crystal  symmetry  functional  remark  result
zircon-type lutetium orthovanadate  -  r2SCAN meta-GGA  -  C11 275 GPa; C12 56.2 GPa; C13 95.2 GPa; C33 326 GPa; C44 50.2 GPa; C66 23.7 GPa
monoclinic AgMg5O6  C2/m, No. 12  r2SCAN meta-GGA  -  C46 -7.5 GPa
Ti3GaCN  P-3m1  r2SCAN meta-GGA  -  C11 372 GPa; C12 82.9 GPa; C13 102 GPa; C33 321 GPa; C44 135 GPa; C14 3.9 GPa
hexagonal LiCaSn  P-6m2, No. 187  r2SCAN meta-GGA  -  C11 79.8 GPa; C12 22.0 GPa; C13 14.5 GPa; C33 60.2 GPa; C44 29.4 GPa
monoclinic K2Nb3Cl9  C2/m, No. 12  r2SCAN+rVV10  -  C11 32.4 GPa; C12 24.5 GPa; C13 9.8 GPa; C22 28.6 GPa; C23 5.6 GPa; C33 38.4 GPa
monoclinic KLaSiS4  P21, No. 4  r2SCAN+rVV10  -  C11 59.2 GPa; C12 13.0 GPa; C13 16.1 GPa; C22 50.3 GPa; C23 10.0 GPa; C33 41.1 GPa
Ti3PdPt2ZnIn2  Amm2  r2SCAN meta-GGA  -  C11 168 GPa; C12 109 GPa; C13 112 GPa; C22 256 GPa; C23 122 GPa; C33 253 GPa
orthorhombic LaYSe3  Pnma, No. 62  r2SCAN+rVV10  -  C11 93.3 GPa; C12 54.5 GPa; C13 56.1 GPa; C22 132 GPa; C23 50.5 GPa; C33 96.0 GPa
C18H20Au2N8  P-1  r2SCAN+rVV10  -  C44 13.5 GPa; C55 14.8 GPa; C66 8.5 GPa; C14 0.6 GPa; C15 2.8 GPa; C16 -2.7 GPa
Ni4AgAl5  P4/mmm  r2SCAN meta-GGA  -  C11 225 GPa; C12 123 GPa; C13 129 GPa; C33 184 GPa; C44 100 GPa; C66 113 GPa
monoclinic Sn4GeS6  Cc, No. 9  r2SCAN+rVV10  elastically unstable  C46 7.4 GPa
hexagonal La5InAl5  P-6m2, No. 187  r2SCAN meta-GGA  -  C11 102 GPa; C12 34.2 GPa; C13 26.5 GPa; C33 125 GPa; C44 23.9 GPa